DFT results

According to DFT (r2SCAN), the (1 1 0) facet of Ti₅Pd₃ in P4/mmm (slab thickness = 8.2 Å) has an electron work function of 4.0 eV. According to DFT (PBEsol), an isolated sheet of Ta₂Te₃ has an electron work function of 4.3 eV. According to DFT (PBEsol), the (10-10) surface of HfAgZn in P-62m (13.4 Å film) has an electron work function of 4.2 eV. At the hybrid DFT (HSE06) level, the (10-10) facet of ZrAgAl in P-62m (slab thickness = 17.6 Å) shows an electron work function of 3.6 eV. According to DFT (r2SCAN), the (11-20) surface of NbCu2 in P6/mmm (4.2 Å film) has an electron work function of 4.6 eV. According to DFT (PBEsol), the (11-20) facet of ScTaN₂ in P6₃/mmc (slab thickness = 4.6 Å) has an electron work function of 3.4 eV. According to DFT (PBEsol), the (110) surface of ScPtPdIn in F-43m (6.9 Å film) has an electron work function of 4.2 eV. At the rev-vdW-DF2 level, the (1 1 0) facet of TaWCr₂ in Fm-3m (slab thickness = 6.4 Å) shows an electron work function of 5.0 eV.